First-principles data

| formula | system | method | remark | result |
|---|---|---|---|---|
| wet-etch step in which aqueous H3O⁺ breaks the Si-Br bond of Si(SiH3)3-Br (a model cluster for silicon previously etched with a halogen) by acid hydrolysis | 3 additional explicit H₂O, etchant at 1 mol L⁻¹, associative reaction path | ωB97M-V/SMD//B3LYP-D4 | this method missed its lab check; the change with temperature is unreliable; rough, as its top isn't a saddle; probably too high, as the hydronium must stay beside the bond | Gibbs energy of activation at 80 °C taken as the largest increase from the reactants or any preceding minimum 101.3 kJ/mol; log₁₀(k_TST/s⁻¹) per bond (80 °C, [etchant] = 1 M) -2.1; Gibbs energy of activation at 160 °C taken as the largest increase from the reactants or any preceding minimum 117.5 kJ/mol; log₁₀(k_TST/s⁻¹) per bond (160 °C, [etchant] = 1 M) -1.2 |
| aqueous cleavage of the Si-F bond of Si(OSiH3)2(OH)-F (a cluster model of fluorinated SiO2) by OH⁻ | 3 additional explicit H₂O, etchant at 1 mol L⁻¹, associative reaction path | ωB97M-V/SMD//B3LYP-D4 | this method missed its lab check; the change with temperature is unreliable | Gibbs energy of activation at 80 °C taken as the largest increase from the reactants or any preceding minimum 63.4 kJ/mol; log₁₀(k_TST/s⁻¹) per bond (80 °C, [etchant] = 1 M) 3.5 |
| the aqueous cleavage of the Si-Si bond of Si(SiH3)(SnH3)(OH)-SiH3 (a cluster model of SiGeSn) by F⁻ | 3 further explicit waters, etchant at 1 mol/L, associative path | ωB97M-V/SMD//B3LYP-D4 | this method missed its lab check; the change with temperature is unreliable | Gibbs energy of activation at 80 °C taken as the largest increase from the reactants or any preceding minimum 78.2 kJ/mol; log₁₀(k_TST/s⁻¹) per bond (80 °C, [etchant] = 1 M) 1.3 |
| H2PO4⁻-assisted hydrolysis of the Si–N bond in Si(NHSiH3)2(OH)-NHSiH3 (a silicon nitride cluster model) in aqueous solution | 3 additional explicit H₂O, etchant at 1 mol L⁻¹, associative reaction path | ωB97M-V/SMD//B3LYP-D4 | this method missed its lab check; the change with temperature is unreliable; ωB97M-V's Si-N barriers are far below those from measured etch rates | Gibbs energy of activation at 80 °C taken as the largest increase from the reactants or any preceding minimum 87.0 kJ/mol; log₁₀(k_TST/s⁻¹) per bond (80 °C, [etchant] = 1 M) 0.0; Gibbs energy of activation at 160 °C taken as the largest increase from the reactants or any preceding minimum 103.3 kJ/mol; log₁₀(k_TST/s⁻¹) per bond (160 °C, [etchant] = 1 M) 0.5 |
| cleavage of the Si-O bond in the hydrogen silsesquioxane model cluster SiH(OSiH3)2-OSiH3 by aqueous H3PO4 | 3 additional explicit H₂O, etchant at 1 mol L⁻¹, associative reaction path | ωB97M-V/SMD//B3LYP-D4 | this method missed its lab check; the change with temperature is unreliable | Gibbs energy of activation at 80 °C taken as the largest increase from the reactants or any preceding minimum 89.6 kJ/mol; log₁₀(k_TST/s⁻¹) per bond (80 °C, [etchant] = 1 M) -0.4; Gibbs energy of activation at 160 °C taken as the largest increase from the reactants or any preceding minimum 107.9 kJ/mol; log₁₀(k_TST/s⁻¹) per bond (160 °C, [etchant] = 1 M) -0.1 |
| oxidation by aqueous H2O2 of the Si–Si bond in silicon modeled as a SiHF2–SiH3 cluster | microsolvated by 3 additional H2O, c(etchant) = 1 mol/L, oxidation in multiple steps | ωB97M-V/SMD//B3LYP-D4 | this method missed its lab check; the change with temperature is unreliable | Gibbs energy of activation at 80 °C taken as the largest increase from the reactants or any preceding minimum 71.5 kJ/mol; log₁₀(k_TST/s⁻¹) per bond (80 °C, [etchant] = 1 M) 2.3 |
| Si-Ge bond rupture by the OH⁻ anion in aqueous media for the native-oxide-capped SiGe cluster model Si(OSiH3)3-GeH3 | 3 additional explicit H₂O, etchant at 1 mol L⁻¹, associative reaction path | ωB97M-V/SMD//B3LYP-D4 | this method missed its lab check; the change with temperature is unreliable; ωB97M-V's barriers for Ge and SiGe are far above those from measured etch rates | Gibbs energy of activation at 80 °C taken as the largest increase from the reactants or any preceding minimum 56.0 kJ/mol; log₁₀(k_TST/s⁻¹) per bond (80 °C, [etchant] = 1 M) 4.6 |
| cleavage of the Ge–Ge bond in the Ge cluster model GeHF2-GeH3 by aqueous HF2⁻ | 3 additional explicit H₂O, etchant at 1 mol L⁻¹, associative reaction path | ωB97M-V/SMD//B3LYP-D4 | this method missed its lab check; the change with temperature is unreliable; B3LYP-D4 and ωB97M-V disagree, so the saddle may be misplaced; ωB97M-V's barriers for Ge and SiGe are far above those from measured etch rates | Gibbs energy of activation at 80 °C taken as the largest increase from the reactants or any preceding minimum 144.3 kJ/mol; log₁₀(k_TST/s⁻¹) per bond (80 °C, [etchant] = 1 M) -8.5 |
| aqueous-phase hydrolysis of the Si-Sn linkage by water in the SiH2(OH)-SnH3 cluster representing SiGeSn | microsolvated by 3 additional waters, in pure water, direct adduct-free channel | ωB97M-V/SMD//B3LYP-D4 | this method missed its lab check; the change with temperature is unreliable | Gibbs energy of activation at 80 °C taken as the largest increase from the reactants or any preceding minimum 64.5 kJ/mol; log10 of the pseudo-first-order Eyring rate constant per bond in s⁻¹ at 80 °C in pure water 3.3; Gibbs energy of activation at 160 °C taken as the largest increase from the reactants or any preceding minimum 77.2 kJ/mol; log10 of the pseudo-first-order Eyring rate constant per bond in s⁻¹ at 160 °C in pure water 3.6 |
| the aqueous cleavage of the Ge-O bond of Ge(OH)3-OSiH3 (a cluster model of SiGe's oxide) by H2O2 (keeping its O-O bond) | 3 further explicit waters, etchant at 1 mol/L, associative path | ωB97M-V/SMD//B3LYP-D4 | this method missed its lab check; the change with temperature is unreliable | Gibbs energy of activation at 80 °C taken as the largest increase from the reactants or any preceding minimum 82.9 kJ/mol; log₁₀(k_TST/s⁻¹) per bond (80 °C, [etchant] = 1 M) 0.6 |
| aqueous-phase hydrolysis of the Ge-Si linkage by water in the Ge(SiH3)(OH)2-SiH3 cluster representing SiGe | associative reaction in pure water with 3 more waters included explicitly | ωB97M-V/SMD//B3LYP-D4 | this method missed its lab check; the change with temperature is unreliable; ωB97M-V's barriers for Ge and SiGe are far above those from measured etch rates | Gibbs energy of activation at 80 °C taken as the largest increase from the reactants or any preceding minimum 169.1 kJ/mol; log10 of the pseudo-first-order Eyring rate constant per bond in s⁻¹ at 80 °C in pure water -12.1; Gibbs energy of activation at 160 °C taken as the largest increase from the reactants or any preceding minimum 183.3 kJ/mol; log10 of the pseudo-first-order Eyring rate constant per bond in s⁻¹ at 160 °C in pure water -9.2 |
| Si-Ge bond oxidation in an aqueous medium with H2O2 as the oxidizing agent (SiGe represented by a SiHF2-GeH3 cluster) | microsolvated by 3 additional H2O, c(etchant) = 1 mol/L, oxidation in multiple steps | ωB97M-V/SMD//B3LYP-D4 | this method missed its lab check; the change with temperature is unreliable; ωB97M-V's barriers for Ge and SiGe are far above those from measured etch rates | Gibbs energy of activation at 80 °C taken as the largest increase from the reactants or any preceding minimum 72.7 kJ/mol; log₁₀(k_TST/s⁻¹) per bond (80 °C, [etchant] = 1 M) 2.1 |
| reaction of the OH⁻ anion with Zr(OH)2F–OZr(OH)3 (model compound for ZrO2) that cleaves the Zr–O linkage in water | 1 M etchant, +3 explicit H2O, hydrolytic cleavage | ωB97M-V/SMD//B3LYP-D4 | this method missed its lab check; the change with temperature is unreliable; the metal has fewer neighbors than in many solids, so may react far more easily than its film; the metal may hold too few waters; ωB97M-V's barriers on metals are below measured ones; forms with a further bridge, which can be much lower, were left out | Gibbs energy of activation at 80 °C taken as the largest increase from the reactants or any preceding minimum 57.5 kJ/mol; log₁₀(k_TST/s⁻¹) per bond (80 °C, [etchant] = 1 M) 4.4 |
| H3PO4 attack on cluster-modeled low-k organosilicate (Si(CH3)2F-OSiH3) in water with Si-O bond rupture | 3 additional explicit H₂O, etchant at 1 mol L⁻¹, associative reaction path | ωB97M-V/SMD//B3LYP-D4 | this method missed its lab check; the change with temperature is unreliable | Gibbs energy of activation at 80 °C taken as the largest increase from the reactants or any preceding minimum 102.0 kJ/mol; log₁₀(k_TST/s⁻¹) per bond (80 °C, [etchant] = 1 M) -2.2; Gibbs energy of activation at 160 °C taken as the largest increase from the reactants or any preceding minimum 119.6 kJ/mol; log₁₀(k_TST/s⁻¹) per bond (160 °C, [etchant] = 1 M) -1.5 |
| Ge-Si bond breaking by HF(aq) in SiGe modeled as a Ge(OH)3-SiH3 cluster | 3 additional explicit H₂O, etchant at 1 mol L⁻¹, associative reaction path | ωB97M-V/SMD//B3LYP-D4 | this method missed its lab check; the change with temperature is unreliable; ωB97M-V's barriers for Ge and SiGe are far above those from measured etch rates | Gibbs energy of activation at 80 °C taken as the largest increase from the reactants or any preceding minimum 180.1 kJ/mol; log₁₀(k_TST/s⁻¹) per bond (80 °C, [etchant] = 1 M) -13.8 |
| OH⁻ attack in water that cleaves the Ge–O bond of Ge(OH)2F-OSiH3 (a molecular model of SiGe oxide) | 3 additional explicit H₂O, etchant at 1 mol L⁻¹, associative reaction path | ωB97M-V/SMD//B3LYP-D4 | this method missed its lab check; the change with temperature is unreliable | Gibbs energy of activation at 80 °C taken as the largest increase from the reactants or any preceding minimum 52.6 kJ/mol; log₁₀(k_TST/s⁻¹) per bond (80 °C, [etchant] = 1 M) 5.1 |